- polar orthorhombic Hf₀.₇₅Zr₀.₂₅O₂ with Si substituting for 3.12% of the cations, stress-free, one quasi-random Hf23Zr8SiO64 cell, single domain, axis 1 the long one and 3 along the polarization as counted from fluorite: PBEsol (remark: not checked against measurements) elastic constant C44 82 GPa, elastic constant C55 74 GPa, elastic constant C66 114 GPa
- polar orthorhombic (Pca21) ZrO2 with Al on 12.5% of the cation sites and compensating vacancies on 3.12% of the O sites, with the dopants filling adjacent cation planes in turn, normal to the polar phase's c axis, stress-free, Zr28Al4O62 cell, single domain, axis 1 the long one and 3 along the polarization as counted from fluorite: PBEsol (remark: not checked against measurements) elastic constant C44 54 GPa, elastic constant C55 32 GPa, elastic constant C66 86 GPa
- polar orthorhombic ZrO₂ (space group Pca2_1) with 6.25% of the cations replaced by Mg and 6.25% by Mo, stress-free, one quasi-random Zr28Mg2Mo2O64 cell, single domain, axis 1 the long one and 3 along the polarization as counted from fluorite: r²SCAN (remark: not checked against measurements) elastic constant C44 77 GPa, elastic constant C55 63 GPa, elastic constant C66 101 GPa
- polar orthorhombic (Pca21) ZrO2 with Ge on 6.25% of the cation sites and Ce on 6.25% of the cation sites, stress-free, one quasi-random Zr28Ge2Ce2O64 cell, single domain, axis 1 the long one and 3 along the polarization as counted from fluorite: LDA (remark: not checked against measurements) elastic constant C44 66 GPa, elastic constant C55 58 GPa, elastic constant C66 95 GPa
- polar orthorhombic ZrO₂ (space group Pca2_1) with 3.12% of the cations replaced by Ge and 3.12% by Ce, stress-free, one quasi-random Zr30GeCeO64 cell, single domain, axis 1 the long one and 3 along the polarization as counted from fluorite: PBEsol (remark: not checked against measurements) elastic constant C44 77 GPa, elastic constant C55 73 GPa, elastic constant C66 108 GPa
- Hf₀.₂₅Zr₀.₇₅O₂:Gd (Pca2₁, 6.25% cation-site substitution, 1.56% of O sites vacant for charge balance), stress-free, one quasi-random Zr23Hf7Gd2O63 cell, single domain, axis 1 the long one and 3 along the polarization as counted from fluorite: r²SCAN+rVV10 (remark: not checked against measurements) elastic constant C44 84 GPa, elastic constant C55 79 GPa, elastic constant C66 114 GPa